WOClI3 + HI → WOI4 + HCl protolysis transition state in the gas phase, reaction path with 2S+1 = 1
functional: ωB97X-D3(BJ)
distance between the W and Cl atoms of the bond being broken: 2.56 Å
order of the breaking tungsten-chlorine bond from Mayer analysis: 0.69
distance between the H and I atoms of the bond being broken: 1.71 Å
order of the breaking hydrogen-iodine bond from Mayer analysis: 0.71
W···I separation in the nascent bond: 2.95 Å
forming-bond W-I Mayer BO: 0.52